Simulation summary

At the PBEsol level, Al2GaP2Sb [Imm2, no. 44] shows a hole mass (harmonic mean over directions) of 0.233 m_e, a shear modulus (Hill average) of 39.50 GPa and a Young's modulus (Hill average) of 100.3 GPa.
At the PBEsol level, Zr3SiO8 [Immm, no. 71] (keeping the Sn3SiO8 lattice) shows a hole mass (harmonic mean over directions) of 1.673 m_e.
At the r²SCAN+D3(BJ) level, I-aurous bromide shows a hole mass (harmonic mean over directions) of 0.476 m_e.
According to PBE, Zn5BeS5Te [P3m1, no. 156] has a hole mass (harmonic mean over directions) of 0.378 m_e.
At the LDA level, orthorhombic potassium tetrathioantimonate shows a hole mass (harmonic mean over directions) of 1.646 m_e.
At the r2SCAN level, AlGa6N7 [C2/m, no. 12] (remark: doubtful) shows a hole mass (harmonic mean over directions) of 0.723 m_e.
According to r2SCAN, BaHfSn2O7 [Imma] has a hole mass (harmonic mean over directions) of 0.993 m_e.
According to LDA, AlPN2 [C2/m, no. 12] has a hole mass (harmonic mean over directions) of 0.961 m_e.
According to PBE, LaLuAl2O6 [I-42m] (+1% uniaxial strain along [110]) (remark: doubtful) has a hole mass (harmonic mean over directions) of 1.158 m_e.
According to r2SCAN, K2SiBrI5 [I4mm, no. 107] (remark: doubtful) has a hole mass (harmonic mean over directions) of 0.811 m_e.
According to optB88-vdW, Ge3SnZr2O9 [Cmmm, no. 65] (pressure: 12 GPa) (remark: doubtful) has a hole mass (harmonic mean over directions) of 1.475 m_e.
At the rev-vdW-DF2 level, ordered Sn1.5Si1.5N4 [R3, no. 146] (remark: doubtful) shows a hole mass (harmonic mean over directions) of 1.694 m_e.